Crystal & Space group & System & Method & Remark & Result \\
\hline
trigonal cesium thallium tantalum chloride CsTlTaCl$_{6}$ & P3m1, No. 156 & - & MS1 & - & density of states within about 0.4 eV of the Fermi energy 0.817 states/eV per atom \\
tetragonal tetraberyllium boride (Be$_{4}$B) & P4/nmm, No. 129 & neutral V$_{\mathrm{B}}$ defect, 40-atom supercell & LAK & - & density of states within about 0.4 eV of the Fermi energy 0.119 states/eV per atom \\
monoclinic W$_{3}$VS$_{5}$Se$_{3}$ & Pm, No. 6 & neutral W$_{\mathrm{Se}}$ defect (site 3 of 3), 24-atom supercell & rev-vdW-DF2 & - & density of states within about 0.4 eV of the Fermi energy 0.095 states/eV per atom \\
monoclinic Sr-Ca-Ag compound SrCa$_{4}$Ag$_{2}$ & P2$_{1}$/m, No. 11 & - & DFT (r2SCAN) & - & density of states within about 0.4 eV of the Fermi energy 0.810 states/eV per atom \\
L12 Pt$_{3}$In & Pm$\bar{3}$m, No. 221 & - & LAK & - & density of states within about 0.4 eV of the Fermi energy 0.692 states/eV per atom \\
trigonal scandium ruthenium phosphide Sc$_{6}$RuP$_{2}$ & P31m, No. 157 & Hf$_{\mathrm{Sc}}$ defect (11-fold site), substituted fraction x = 1/18 & hybrid DFT (HSE06) & - & density of states within about 0.4 eV of the Fermi energy 0.557 states/eV per atom \\
tetragonal W-Ag-Cu-Al compound W$_{2}$Ag$_{2}$CuAl$_{3}$ & P4mm, No. 99 & neutral Cu$_{\mathrm{W}}$ defect (next to 4 Ag and 8 Al), 32-atom supercell & r2SCAN+SOC & - & density of states within about 0.4 eV of the Fermi energy 0.512 states/eV per atom \\
monoclinic silver aluminum telluride Ag$_{2}$AlTe$_{3}$ & Cc, No. 9 & - & HISS & - & density of states within about 0.4 eV of the Fermi energy 0.398 states/eV per atom \\
tetragonal Mg-Ag-In compound Mg$_{14}$AgIn & P4/mmm, No. 123 & - & rVV10 & - & density of states within about 0.4 eV of the Fermi energy 0.423 states/eV per atom \\
hexagonal Ti-Cu-Al compound Ti$_{6}$CuAl & P$\bar{6}$m2, No. 187 & neutral Ti$_{\mathrm{i}}$ defect, 24-atom supercell & rVV10 & - & density of states within about 0.4 eV of the Fermi energy 1.207 states/eV per atom \\
monoclinic Pt-In compound PtIn$_{5}$(100) surface & P2$_{1}$/m, No. 11 & 4.2 Å thick film & BEEF-vdW & - & density of states within about 0.4 eV of the Fermi energy 0.646 states/eV per atom \\
hexagonal Co-Al compound Co$_{2}$Al$_{5}$ & P6$_{3}$/mmc, No. 194 & Cu$_{\mathrm{Al}}$ defect (next to 6 Al and 6 Co), substituted fraction x = 1/20 & AM05 & - & density of states within about 0.4 eV of the Fermi energy 0.393 states/eV per atom \\
tetragonal Pt-Ag compound PtAg$_{3}$ & I4/mmm, No. 139 & Au$_{\mathrm{Ag}}$ defect (site 1 of 2), substituted fraction x = 1/24 & DFT-PBEsol & - & density of states within about 0.4 eV of the Fermi energy 0.299 states/eV per atom \\
hexagonal Ti-Rh compound Ti$_{5}$Rh$_{3}$ & P6$_{3}$/mcm, No. 193 & Mo$_{\mathrm{Ti}}$ defect (8-fold site), substituted fraction x = 1/20 & SCAN & - & density of states within about 0.4 eV of the Fermi energy 1.006 states/eV per atom \\
Hf3ZrN & Pm-3m & - & AM05 & - & density of states within about 0.4 eV of the Fermi energy 0.812 states/eV per atom \\
rhombohedral Mg$_{4}$Hf$_{3}$ZrCu$_{3}$AgIn$_{4}$ & R3m, No. 160 & - & DFT (r2SCAN) & doubtful & density of states within about 0.4 eV of the Fermi energy 0.407 states/eV per atom \\
monoclinic calcium lanthanum iron oxide CaLa$_{3}$Fe$_{4}$O$_{12}$ & Pm, No. 6 & neutral V$_{\mathrm{O}}$ defect (site 7 of 8), 40-atom supercell & hybrid DFT (HSE06) & - & density of states within about 0.4 eV of the Fermi energy 0.012 states/eV per atom; total magnetization of the cell 40 μ_B; maximum local spin moment 4.174 μ_B \\
2H-tantalum disulfide & - & - & M11-L & doubtful: the cell's symmetry or starting geometry may have kept it from a lower structure & density of states within about 0.4 eV of the Fermi energy 0.665 states/eV per atom \\
trigonal niobium chromium aluminum carbide Nb$_{3}$CrAl$_{2}$C$_{2}$ & P3m1, No. 156 & neutral V$_{\mathrm{Al}}$ defect (12-fold site), 32-atom supercell & hybrid DFT (HSE06) & - & density of states within about 0.4 eV of the Fermi energy 0.370 states/eV per atom \\
rhombohedral SnZnGe$_{2}$O$_{6}$ & R3, No. 146 & - & DFT (r2SCAN) & - & density of states within about 0.4 eV of the Fermi energy 0.115 states/eV per atom \\
hexagonal Mo-Co-Al compound MoCo$_{6}$Al & P$\bar{6}$m2, No. 187 & Ni$_{\mathrm{Co}}$ defect (site 2 of 2), substituted fraction x = 1/18 & DFT (r2SCAN) & doubtful & density of states within about 0.4 eV of the Fermi energy 0.854 states/eV per atom; DOS spin polarization near E$_{F}$ -40.64 %; total magnetization of the cell 17.24 μ_B; maximum local spin moment 1.375 μ_B \\
rhombohedral Ca-Pd-Sn compound Ca$_{2}$Pd$_{3}$Sn$_{2}$ & R3m, No. 160 & neutral V$_{\mathrm{Sn}}$ defect (11-fold site), 28-atom supercell & HSE12 & - & density of states within about 0.4 eV of the Fermi energy 0.361 states/eV per atom \\
monoclinic Ga$_{3}$NAsSb & Cm, No. 8 & - & PBEsol+D3 & - & density of states within about 0.4 eV of the Fermi energy 0.116 states/eV per atom \\
orthorhombic zirconium tantalum nitride ZrTa$_{2}$N$_{4}$ & Cmcm, No. 63 & - & hybrid DFT (HSE06) & - & density of states within about 0.4 eV of the Fermi energy 0.308 states/eV per atom \\